Relaxed structures from a DFT study of interstitial Rh in Al2O3 (R-3c)

They can include metastable forms and reference structures, such as a clean host or a free molecule. Learned potentials proposed many of the starting structures, and made any amorphous part.

A periodic cell (Al76O114Rh, charge +2, net moment 1 μB), relaxed in DD-r2SCAN (32.2% exact exchange):
191
Lattice="4.7188 10.8976 -4.2966 7.0782 -9.5354 -4.2966 -11.797 -1.3622 -4.2966" pbc="T T T"
O -0.725 -1.472 -11.819
O 1.632 0.075 -11.806
O -0.942 1.334 -11.805
Al -0.015 -0.015 -10.964
Al 0.014 -2.71 -10.519
Al 2.347 1.306 -10.461
Al -2.37 1.361 -10.502
O -1.528 -5.255 -9.796
O -3.783 -4.089 -9.669
O 0.941 -4.059 -9.677
O -1.634 -2.8 -9.676
O 3.092 -2.834 -9.661
O -3.998 -1.251 -9.669
O 0.724 -1.253 -9.664
O 5.443 -1.252 -9.667
O -1.448 0.008 -9.664
O 3.277 -0.018 -9.658
O -3.998 1.251 -9.67
O 5.437 1.25 -9.675
O -1.636 2.836 -9.674
O -3.806 4.086 -9.668
O -1.651 5.339 -9.664
O 0.715 1.237 -9.636
O 3.066 2.792 -9.589
O 0.887 4.11 -9.597
Al 0.086 -5.401 -8.864
Al -4.794 -5.379 -8.835
Al 2.358 -1.373 -8.822
Al 7.076 -1.353 -8.837
Al -2.363 -1.325 -8.834
Al -4.712 2.723 -8.836
Al -0.027 2.706 -8.805
Al 4.738 2.709 -8.811
Al -2.364 6.813 -8.825
Rh -2.36 -6.811 -8.593
Al 2.387 -4.073 -8.352
Al -2.337 -3.983 -8.376
Al -4.716 -0.002 -8.361
Al 9.437 0.01 -8.364
Al -2.368 4.087 -8.35
Al -4.716 8.136 -8.351
Al -4.806 -8.221 -8.322
Al 0.002 -0.008 -8.343
Al 4.719 -0.009 -8.349
Al 2.359 4.083 -8.187
O -0.937 -9.534 -7.517
O -0.696 -6.763 -7.481
O -5.422 -6.687 -7.518
O 1.445 -5.451 -7.528
O -3.243 -5.39 -7.495
O -5.447 -4.192 -7.518
O -0.721 -4.221 -7.535
O 4.004 -4.199 -7.516
O -3.089 -2.592 -7.521
O 1.638 -2.621 -7.516
O 6.359 -2.613 -7.511
O -5.637 -1.358 -7.516
O -0.915 -1.367 -7.519
O 3.804 -1.366 -7.512
O 8.519 -1.345 -7.528
O -3.083 -0.106 -7.52
O 1.638 -0.12 -7.513
O 6.353 -0.11 -7.519
O -5.429 1.471 -7.522
O -0.729 1.466 -7.509
O 4.006 1.465 -7.512
O 8.704 1.471 -7.524
O -3.274 2.724 -7.518
O 1.436 2.711 -7.485
O 6.168 2.725 -7.521
O -5.443 3.974 -7.512
O -0.735 3.969 -7.515
O 4.01 3.975 -7.491
O 8.717 3.979 -7.524
O -7.794 5.573 -7.55
O -3.082 5.56 -7.516
O 1.63 5.57 -7.493
O -5.631 6.803 -7.521
O -0.918 6.81 -7.524
O -3.082 8.061 -7.517
O -3.192 -8.367 -7.389
Al -7.09 -6.812 -6.677
Al 2.369 -6.813 -6.678
Al -4.72 -2.711 -6.678
Al 0.005 -2.72 -6.681
Al 4.717 -2.719 -6.683
Al 9.449 -2.668 -6.724
Al -7.038 1.349 -6.712
Al 2.367 1.337 -6.681
Al -2.366 1.36 -6.681
Al 7.079 1.359 -6.686
Al -4.71 5.45 -6.684
Al -0.024 5.452 -6.687
Al 4.735 5.467 -6.691
Al -2.356 9.525 -6.676
Al -2.377 -6.855 -6.336
Al 2.36 -9.541 -6.207
Al -4.76 -5.436 -6.177
Al 0.022 -5.429 -6.19
Al 4.708 -5.447 -6.211
Al -7.078 -1.376 -6.211
Al -2.353 -1.359 -6.207
Al 2.359 -1.367 -6.201
Al 7.074 -1.352 -6.213
Al -4.708 2.725 -6.212
Al -0.018 2.705 -6.198
Al 4.742 2.721 -6.202
Al -2.361 6.814 -6.204
Al 2.351 6.835 -6.208
Al 7.084 6.813 -6.208
O 3.073 -8.062 -5.373
O 0.901 -6.814 -5.376
O 5.632 -6.809 -5.361
O 3.075 -5.56 -5.375
O 7.773 -5.497 -5.408
O -8.715 -3.981 -5.369
O -3.991 -3.985 -5.376
O 0.725 -3.972 -5.374
O 5.418 -3.971 -5.372
O -6.161 -2.729 -5.373
O -1.445 -2.733 -5.383
O 3.269 -2.722 -5.366
O -8.709 -1.495 -5.368
O -3.991 -1.481 -5.374
O 0.722 -1.474 -5.368
O 5.445 -1.476 -5.364
O -6.351 0.105 -5.371
O -1.639 0.11 -5.369
O 3.084 0.107 -5.364
O -8.555 1.303 -5.395
O -3.808 1.361 -5.371
O 0.914 1.354 -5.364
O 5.635 1.362 -5.365
O -6.376 2.6 -5.372
O -1.641 2.61 -5.362
O 3.088 2.603 -5.396
O -3.999 4.193 -5.365
O 0.708 4.198 -5.398
O 5.453 4.204 -5.375
O -1.45 5.447 -5.368
O 3.282 5.462 -5.404
O 0.712 6.708 -5.377
O 5.447 6.706 -5.38
O 3.079 8.293 -5.377
O 0.913 9.538 -5.377
O -1.616 -5.571 -5.32
Al 2.359 4.089 -4.702
Al 4.69 -8.188 -4.537
Al -2.359 -4.07 -4.523
Al 2.36 -4.085 -4.533
Al -9.461 -0.105 -4.513
Al -4.69 -0.016 -4.538
Al -0.004 -0.006 -4.535
Al 4.724 0 -4.536
Al -2.362 4.081 -4.535
Al 4.716 8.18 -4.546
Al 2.361 -6.806 -4.058
Al -4.725 -2.725 -4.056
Al 0.003 -2.719 -4.057
Al 4.689 -2.709 -4.054
Al -7.004 1.292 -4.054
Al 2.358 1.346 -4.07
Al -2.361 1.36 -4.06
Al -0.021 5.464 -4.078
Al 4.744 5.466 -4.084
O 1.615 2.846 -3.273
O 3.831 4.063 -3.293
O 1.652 5.381 -3.301
O 1.64 -5.335 -3.231
O -0.915 -4.079 -3.229
O 3.807 -4.086 -3.222
O -3.085 -2.832 -3.228
O 1.638 -2.835 -3.223
O -0.723 -1.251 -3.224
O -5.446 -1.249 -3.228
O 3.99 -1.244 -3.219
O -3.271 -0.003 -3.227
O 1.444 0.008 -3.21
O -5.419 1.246 -3.22
O -0.727 1.247 -3.218
O 3.99 1.261 -3.217
O -3.076 2.835 -3.217
O -0.902 4.09 -3.216
Al -2.36 -1.358 -2.392
Al 2.352 -1.366 -2.386
Al -0.023 2.704 -2.402
Al 2.376 4.13 -2.257
Al -0.006 -0.005 -1.912
O 0.914 -1.358 -1.074
O -1.639 -0.104 -1.077
O 0.72 1.496 -1.057

A periodic cell (Al76O114Rh, charge +1, net moment 2 μB), relaxed in DD-r2SCAN (32.2% exact exchange):
191
Lattice="4.7188 10.8976 -4.2966 7.0782 -9.5354 -4.2966 -11.797 -1.3622 -4.2966" pbc="T T T"
O -0.719 -1.475 -11.816
O 1.63 0.114 -11.816
O -0.903 1.366 -11.809
Al 0 -0.004 -10.98
Al -0.003 -2.728 -10.506
Al -2.328 1.375 -10.5
Al 2.343 1.375 -10.518
O -1.628 -5.346 -9.674
O -3.782 -4.114 -9.666
O 0.909 -4.089 -9.668
O -1.636 -2.838 -9.668
O 3.072 -2.848 -9.69
O 0.715 -1.254 -9.669
O 5.47 -1.253 -9.73
O -4.007 -1.242 -9.67
O -1.441 -0.001 -9.665
O 3.258 -0.024 -9.73
O -3.962 1.269 -9.666
O 0.728 1.252 -9.658
O 5.428 1.277 -9.73
O -1.628 2.841 -9.664
O 3.076 2.849 -9.69
O -3.801 4.089 -9.667
O 0.912 4.09 -9.666
O -1.637 5.335 -9.668
Al 2.332 -1.391 -8.851
Al 7.116 -1.371 -8.851
Al 4.707 2.761 -8.851
Al -4.714 -5.464 -8.825
Al -0.002 -5.447 -8.831
Al -2.355 -1.364 -8.831
Al -4.709 2.736 -8.825
Al 0.001 2.73 -8.828
Al -2.366 6.79 -8.834
Al 4.718 0 -8.664
Al -4.722 -8.174 -8.354
Al -2.361 -4.093 -8.358
Al 2.349 -4.099 -8.36
Al -0.006 0.001 -8.355
Al 9.453 -0.003 -8.36
Al -2.358 4.084 -8.354
Al 2.353 4.101 -8.36
Al -4.74 8.168 -8.352
Al -4.693 0.028 -8.335
O 3.772 -1.504 -7.621
O 6.494 -0.067 -7.621
O 3.889 1.571 -7.621
O -0.921 -9.526 -7.546
O -3.085 -8.281 -7.522
O -5.442 -6.706 -7.518
O -0.723 -6.697 -7.518
O -3.272 -5.453 -7.52
O 1.44 -5.452 -7.519
O -5.436 -4.212 -7.496
O -0.733 -4.204 -7.521
O 3.984 -4.231 -7.52
O -3.088 -2.614 -7.528
O 1.602 -2.632 -7.52
O 6.358 -2.6 -7.516
O -0.919 -1.362 -7.521
O 8.556 -1.383 -7.52
O -5.618 -1.338 -7.456
O -3.075 -0.108 -7.517
O 1.647 -0.12 -7.516
O -5.432 1.485 -7.496
O -0.724 1.475 -7.518
O 8.749 1.479 -7.52
O -3.27 2.727 -7.518
O 6.15 2.72 -7.516
O 1.421 2.751 -7.52
O -5.44 3.979 -7.52
O -0.733 3.984 -7.512
O 3.998 4.014 -7.52
O 8.717 3.975 -7.518
O -7.791 5.554 -7.521
O -3.084 5.555 -7.522
O 1.636 5.564 -7.519
O -5.636 6.809 -7.518
O -0.915 6.803 -7.519
O -3.088 8.052 -7.546
Al -2.36 9.535 -6.826
Al -7.077 -6.815 -6.68
Al -2.36 -6.806 -6.686
Al 2.356 -6.81 -6.683
Al 4.725 -2.807 -6.686
Al -4.704 -2.738 -6.668
Al -0.033 -2.738 -6.686
Al 9.465 -2.746 -6.686
Al -7.075 1.382 -6.668
Al -2.358 1.366 -6.68
Al 2.285 1.398 -6.686
Al 7.146 1.409 -6.686
Al -4.724 5.445 -6.686
Al 0.003 5.45 -6.683
Al 4.723 5.483 -6.686
Rh 4.718 0 -6.445
Al 2.378 -9.529 -6.221
Al -4.719 -5.455 -6.203
Al 4.714 -5.483 -6.203
Al -0.003 -5.445 -6.21
Al -2.36 -1.359 -6.206
Al 2.291 -1.409 -6.203
Al 7.152 -1.398 -6.203
Al -9.441 2.722 -6.206
Al -4.715 2.727 -6.203
Al -0.028 2.745 -6.203
Al 4.712 2.806 -6.203
Al -2.363 6.791 -6.221
Al 2.363 6.811 -6.21
Al 7.081 6.809 -6.206
Al -7.079 -1.362 -6.063
O 3.079 -8.068 -5.361
O 0.915 -6.804 -5.372
O 5.633 -6.823 -5.368
O -1.637 -5.555 -5.371
O 3.079 -5.563 -5.369
O 7.801 -5.565 -5.37
O -8.722 -3.98 -5.37
O -3.994 -3.98 -5.368
O 0.719 -3.976 -5.371
O 5.439 -4.015 -5.369
O -1.457 -2.729 -5.377
O 3.286 -2.721 -5.373
O -3.99 -1.477 -5.37
O 0.687 -1.48 -5.369
O -1.642 0.113 -5.37
O -8.524 1.37 -5.37
O -3.802 1.363 -5.371
O 0.881 1.383 -5.369
O -6.355 2.618 -5.368
O -1.648 2.619 -5.368
O 3.078 2.6 -5.373
O -3.999 4.193 -5.369
O 0.72 4.201 -5.369
O 5.452 4.231 -5.369
O -1.449 5.453 -5.361
O 3.275 5.451 -5.371
O 0.728 6.695 -5.372
O 5.443 6.712 -5.377
O 3.086 8.281 -5.371
O 0.929 9.533 -5.393
O -6.158 -2.735 -5.344
O 5.548 -1.572 -5.268
O -8.727 -1.474 -5.344
O -6.351 0.121 -5.344
O 2.942 0.067 -5.268
O 5.664 1.504 -5.268
Al 4.723 -8.177 -4.531
Al -2.358 -4.086 -4.535
Al 2.355 -4.09 -4.534
Al -9.453 0.015 -4.537
Al -4.699 0.005 -4.537
Al -0.016 0.002 -4.529
Al -2.366 4.084 -4.531
Al 2.358 4.092 -4.534
Al 4.717 8.171 -4.535
Al 4.718 0 -4.225
Al 2.363 -6.808 -4.058
Al -4.705 -2.74 -4.056
Al -0.005 -2.721 -4.061
Al -7.073 1.382 -4.056
Al -2.359 1.364 -4.058
Al 0.001 5.443 -4.058
Al 4.724 5.451 -4.061
Al 4.73 -2.762 -4.038
Al 2.321 1.371 -4.038
O 1.639 -5.335 -3.224
O -0.916 -4.075 -3.225
O 3.803 -4.094 -3.22
O -3.08 -2.837 -3.221
O 1.639 -2.83 -3.231
O -5.43 -1.251 -3.249
O -0.727 -1.252 -3.223
O 4.009 -1.277 -3.159
O -3.27 0.001 -3.225
O 1.429 0.002 -3.199
O -5.435 1.255 -3.223
O -0.727 1.254 -3.221
O 3.967 1.253 -3.159
O -3.085 2.823 -3.216
O 1.63 2.84 -3.22
O -0.916 4.084 -3.221
O 3.807 4.082 -3.231
O 1.638 5.334 -3.224
Al -2.355 -1.365 -2.389
Al 2.34 -1.37 -2.371
Al -0.005 2.724 -2.383
Al -0.006 0.002 -1.907
O 0.909 -1.363 -1.071
O -1.633 -0.111 -1.073
O 0.719 1.474 -1.074

A periodic cell (Al76O114Rh, charge +2, net moment 1 μB), relaxed in r2SCAN:
191
Lattice="4.7594 10.9914 -4.332 7.1392 -9.6175 -4.332 -11.8986 -1.3739 -4.332" pbc="T T T"
O -0.731 -1.484 -11.917
O 1.646 0.073 -11.902
O -0.951 1.346 -11.903
Al -0.016 -0.015 -11.057
Al 0.015 -2.734 -10.603
Al -2.39 1.373 -10.587
Al 2.369 1.314 -10.545
O -1.536 -5.29 -9.875
O -3.816 -4.12 -9.752
O 0.95 -4.095 -9.756
O -1.647 -2.821 -9.757
O -4.032 1.262 -9.751
O 5.484 1.261 -9.754
O -1.651 2.86 -9.753
O 3.119 -2.859 -9.74
O -4.032 -1.26 -9.749
O 0.73 -1.264 -9.742
O 5.49 -1.264 -9.746
O -1.46 0.009 -9.745
O 3.306 -0.019 -9.736
O 0.722 1.247 -9.715
O 3.093 2.815 -9.671
O -3.839 4.121 -9.747
O 0.894 4.144 -9.679
O -1.667 5.385 -9.742
Al 0.088 -5.451 -8.938
Al -4.834 -5.421 -8.908
Al 2.379 -1.386 -8.895
Al 7.138 -1.365 -8.913
Al -2.384 -1.335 -8.91
Al -4.752 2.747 -8.911
Al -0.027 2.729 -8.88
Al 4.779 2.732 -8.887
Al -2.385 6.872 -8.899
Rh -2.38 -6.87 -8.663
Al -4.849 -8.288 -8.389
Al 2.408 -4.108 -8.419
Al -2.353 -4.016 -8.446
Al -4.756 -0.003 -8.429
Al 0.003 -0.008 -8.41
Al 4.76 -0.01 -8.414
Al 9.519 0.011 -8.432
Al -2.388 4.122 -8.416
Al -4.756 8.204 -8.418
Al 2.379 4.118 -8.252
O -0.944 -9.62 -7.575
O -5.472 -6.743 -7.576
O 1.46 -5.497 -7.589
O -3.278 -5.426 -7.564
O -0.725 -4.255 -7.595
O -5.496 -4.226 -7.579
O 4.04 -4.235 -7.577
O -3.114 -2.614 -7.584
O 1.653 -2.643 -7.577
O 6.414 -2.635 -7.573
O -5.686 -1.369 -7.579
O -0.922 -1.378 -7.58
O 3.837 -1.377 -7.573
O 8.592 -1.355 -7.591
O -3.109 -0.106 -7.583
O 1.653 -0.121 -7.573
O 6.408 -0.111 -7.581
O -5.474 1.484 -7.586
O -0.734 1.479 -7.571
O 4.04 1.478 -7.574
O 8.778 1.485 -7.587
O -3.301 2.748 -7.58
O 6.22 2.749 -7.583
O -5.489 4.009 -7.574
O -0.74 4.003 -7.576
O 4.044 4.009 -7.554
O 8.791 4.014 -7.586
O -7.862 5.622 -7.612
O -3.108 5.607 -7.576
O 1.644 5.617 -7.556
O -5.68 6.86 -7.583
O -0.925 6.868 -7.585
O -3.108 8.129 -7.578
O -3.225 -8.45 -7.452
O -0.69 -6.821 -7.549
O 1.448 2.735 -7.547
Al 9.529 -2.688 -6.782
Al -7.094 1.361 -6.77
Al -7.153 -6.871 -6.734
Al 2.389 -6.872 -6.736
Al -4.76 -2.734 -6.736
Al 0.005 -2.742 -6.738
Al 4.758 -2.742 -6.739
Al 2.388 1.349 -6.737
Al -2.386 1.371 -6.738
Al 7.14 1.372 -6.744
Al -4.75 5.496 -6.74
Al -0.024 5.499 -6.744
Al 4.776 5.515 -6.748
Al -2.376 9.606 -6.732
Al -2.399 -6.916 -6.392
Al 2.38 -9.624 -6.256
Al 4.749 -5.493 -6.259
Al -7.14 -1.388 -6.259
Al -2.373 -1.371 -6.257
Al 7.134 -1.363 -6.263
Al -4.747 2.748 -6.261
Al 4.782 2.744 -6.252
Al -2.382 6.871 -6.252
Al 2.371 6.894 -6.258
Al 7.145 6.872 -6.257
Al -4.805 -5.484 -6.226
Al 0.023 -5.472 -6.24
Al 2.379 -1.378 -6.249
Al -0.018 2.728 -6.247
O 3.098 -8.131 -5.418
O 0.907 -6.873 -5.422
O 5.678 -6.869 -5.406
O -1.631 -5.619 -5.369
O 3.101 -5.607 -5.419
O 7.828 -5.545 -5.446
O -8.79 -4.016 -5.412
O -4.025 -4.021 -5.422
O 0.732 -4.005 -5.417
O 5.465 -4.004 -5.416
O -6.214 -2.753 -5.416
O -1.457 -2.756 -5.427
O 3.298 -2.745 -5.409
O -8.785 -1.508 -5.412
O -4.025 -1.494 -5.419
O 0.728 -1.487 -5.412
O 5.492 -1.487 -5.408
O -6.403 0.104 -5.416
O -1.653 0.111 -5.414
O 3.111 0.109 -5.407
O -8.622 1.304 -5.432
O -3.84 1.372 -5.416
O 0.922 1.367 -5.407
O 5.684 1.375 -5.41
O -6.427 2.621 -5.419
O -1.655 2.633 -5.406
O 3.115 2.626 -5.439
O -4.033 4.229 -5.409
O 0.714 4.234 -5.441
O 5.499 4.24 -5.419
O -1.462 5.494 -5.412
O 3.31 5.508 -5.448
O 0.718 6.765 -5.421
O 5.493 6.764 -5.424
O 3.106 8.364 -5.422
O 0.921 9.62 -5.422
Al 2.379 4.125 -4.743
Al 4.73 -8.258 -4.576
Al -2.379 -4.106 -4.564
Al 2.38 -4.12 -4.571
Al -4.729 -0.017 -4.578
Al -0.004 -0.006 -4.575
Al 4.765 0.001 -4.575
Al -2.382 4.116 -4.574
Al 4.755 8.251 -4.585
Al -9.546 -0.106 -4.549
Al 2.381 -6.864 -4.09
Al -4.766 -2.749 -4.088
Al 0.003 -2.742 -4.088
Al 4.728 -2.732 -4.085
Al -7.066 1.299 -4.087
Al -2.381 1.372 -4.092
Al 2.378 1.357 -4.099
Al -0.021 5.511 -4.109
Al 4.786 5.514 -4.115
O 1.653 -5.381 -3.257
O -0.924 -4.115 -3.256
O -3.112 -2.857 -3.256
O -5.493 -1.261 -3.255
O -0.729 -1.262 -3.251
O -3.299 -0.003 -3.254
O 1.63 2.87 -3.294
O 3.865 4.099 -3.316
O 1.665 5.428 -3.324
O 3.838 -4.121 -3.247
O 1.651 -2.859 -3.249
O 4.024 -1.254 -3.245
O 1.456 0.008 -3.236
O -5.466 1.256 -3.247
O -0.733 1.256 -3.246
O 4.024 1.273 -3.241
O -3.102 2.859 -3.244
O -0.908 4.124 -3.241
Al -2.381 -1.37 -2.414
Al 2.372 -1.378 -2.407
Al -0.024 2.723 -2.424
Al 2.397 4.168 -2.271
Al -0.006 -0.007 -1.926
O 0.921 -1.37 -1.083
O -1.654 -0.106 -1.086
O 0.724 1.507 -1.068

A periodic cell (Al76O114Rh, charge +1, net moment 2 μB), relaxed in r2SCAN:
191
Lattice="4.7594 10.9914 -4.332 7.1392 -9.6175 -4.332 -11.8986 -1.3739 -4.332" pbc="T T T"
O -0.724 -1.488 -11.913
O 1.645 0.115 -11.913
O -0.911 1.378 -11.906
Al 0 -0.004 -11.072
Al -0.003 -2.752 -10.591
Al -2.347 1.387 -10.584
Al 2.363 1.387 -10.602
O -1.642 -5.392 -9.753
O 3.098 -2.871 -9.769
O 5.516 -1.265 -9.807
O 3.285 -0.024 -9.807
O 5.475 1.288 -9.807
O 3.103 2.874 -9.769
O -3.814 -4.149 -9.746
O 0.918 -4.125 -9.748
O -1.65 -2.863 -9.747
O -4.039 -1.252 -9.747
O 0.721 -1.265 -9.75
O -1.453 -0.001 -9.745
O -3.994 1.281 -9.745
O 0.734 1.263 -9.737
O -1.641 2.866 -9.744
O -3.833 4.125 -9.746
O 0.92 4.125 -9.745
O -1.652 5.381 -9.747
Al -4.754 -5.511 -8.901
Al -0.002 -5.494 -8.907
Al -2.374 -1.376 -8.905
Al 2.35 -1.403 -8.925
Al 7.178 -1.385 -8.925
Al -4.75 2.76 -8.901
Al 0.001 2.754 -8.902
Al 4.749 2.787 -8.925
Al -2.386 6.849 -8.908
Al 4.759 0 -8.734
Al -4.762 -8.244 -8.421
Al -2.381 -4.128 -8.425
Al 2.369 -4.135 -8.427
Al -4.731 0.028 -8.402
Al -0.007 0.002 -8.422
Al 9.534 -0.003 -8.427
Al -2.379 4.12 -8.421
Al 2.373 4.136 -8.427
Al -4.781 8.238 -8.419
O 3.799 -1.524 -7.678
O 6.559 -0.07 -7.678
O 3.919 1.593 -7.678
O -0.929 -9.608 -7.607
O -3.111 -8.352 -7.583
O -5.488 -6.763 -7.579
O -0.729 -6.755 -7.58
O -3.301 -5.5 -7.582
O 1.453 -5.499 -7.581
O 4.019 -4.268 -7.581
O -5.484 -4.248 -7.559
O -0.739 -4.241 -7.583
O 1.614 -2.656 -7.582
O -3.114 -2.637 -7.59
O 6.415 -2.625 -7.58
O -0.928 -1.374 -7.582
O 8.631 -1.396 -7.582
O -3.101 -0.109 -7.577
O 1.658 -0.122 -7.58
O -5.479 1.497 -7.559
O -0.731 1.488 -7.58
O 8.825 1.493 -7.581
O 6.204 2.746 -7.58
O -3.298 2.75 -7.579
O 1.433 2.774 -7.581
O -5.486 4.013 -7.582
O -0.739 4.018 -7.574
O 8.793 4.01 -7.58
O 4.032 4.051 -7.582
O -7.857 5.602 -7.583
O -3.111 5.603 -7.583
O 1.65 5.613 -7.581
O -5.685 6.868 -7.58
O -0.923 6.862 -7.581
O -3.115 8.121 -7.607
O -5.666 -1.35 -7.52
Al -2.38 9.617 -6.885
Al -7.137 -6.874 -6.736
Al -2.381 -6.864 -6.743
Al 2.376 -6.868 -6.74
Al -4.744 -2.762 -6.725
Al -0.034 -2.762 -6.743
Al 4.768 -2.831 -6.742
Al 9.547 -2.77 -6.743
Al -7.136 1.394 -6.725
Al -2.378 1.378 -6.736
Al 2.303 1.407 -6.742
Al 7.206 1.423 -6.742
Al -4.765 5.492 -6.743
Al 0.003 5.498 -6.74
Al 4.764 5.531 -6.743
Rh 4.759 0 -6.498
Al 2.399 -9.611 -6.27
Al -4.76 -5.502 -6.253
Al -0.003 -5.492 -6.259
Al 4.754 -5.531 -6.252
Al -2.381 -1.37 -6.255
Al 2.312 -1.424 -6.254
Al 7.215 -1.408 -6.254
Al -9.522 2.745 -6.255
Al -4.755 2.751 -6.253
Al -0.029 2.77 -6.252
Al 4.75 2.83 -6.254
Al -2.384 6.849 -6.27
Al 2.384 6.87 -6.259
Al 7.142 6.868 -6.255
Al -7.14 -1.374 -6.11
O 3.106 -8.137 -5.406
O 0.923 -6.862 -5.418
O 5.682 -6.882 -5.412
O -1.652 -5.603 -5.416
O 3.105 -5.612 -5.413
O 7.868 -5.613 -5.414
O 5.486 -4.052 -5.413
O -8.797 -4.013 -5.414
O -4.029 -4.014 -5.412
O 0.725 -4.01 -5.415
O -6.211 -2.758 -5.388
O -1.47 -2.752 -5.421
O 3.314 -2.747 -5.415
O -8.802 -1.486 -5.388
O -4.025 -1.49 -5.414
O 0.693 -1.493 -5.414
O -6.405 0.122 -5.388
O -1.656 0.114 -5.414
O -8.597 1.381 -5.414
O -3.835 1.375 -5.415
O 0.886 1.396 -5.413
O -6.409 2.64 -5.412
O -1.663 2.641 -5.412
O 3.103 2.624 -5.415
O -4.034 4.23 -5.413
O 0.726 4.238 -5.413
O 5.499 4.268 -5.414
O -1.461 5.5 -5.406
O 3.303 5.498 -5.415
O 0.735 6.753 -5.418
O 5.49 6.77 -5.421
O 3.112 8.353 -5.416
O 0.937 9.614 -5.437
O 5.599 -1.594 -5.317
O 2.959 0.069 -5.317
O 5.719 1.524 -5.317
Al 4.764 -8.248 -4.57
Al -2.378 -4.122 -4.575
Al 2.374 -4.126 -4.573
Al -9.534 0.015 -4.576
Al -4.739 0.005 -4.576
Al -0.016 0.002 -4.569
Al -2.386 4.12 -4.57
Al 2.378 4.128 -4.573
Al 4.758 8.241 -4.575
Al 4.759 0 -4.261
Al 2.384 -6.865 -4.09
Al -4.745 -2.764 -4.087
Al 4.769 -2.788 -4.07
Al -0.005 -2.744 -4.093
Al -7.134 1.394 -4.087
Al -2.379 1.376 -4.089
Al 2.34 1.385 -4.07
Al 0.001 5.489 -4.09
Al 4.765 5.498 -4.093
O 1.654 -5.38 -3.251
O -0.924 -4.11 -3.251
O 1.653 -2.855 -3.258
O -5.477 -1.262 -3.275
O -3.298 0 -3.251
O 3.84 4.117 -3.258
O 1.653 5.379 -3.251
O 3.835 -4.13 -3.245
O -3.106 -2.861 -3.248
O -0.733 -1.262 -3.25
O 4.042 -1.288 -3.188
O 1.442 0.003 -3.227
O -5.482 1.265 -3.249
O -0.734 1.264 -3.247
O 4.001 1.264 -3.188
O -3.111 2.847 -3.242
O 1.644 2.865 -3.245
O -0.924 4.119 -3.248
Al -2.375 -1.377 -2.411
Al 2.359 -1.381 -2.393
Al -0.005 2.747 -2.404
Al -0.006 0.002 -1.921
O 0.918 -1.375 -1.08
O -1.647 -0.112 -1.081
O 0.726 1.487 -1.083
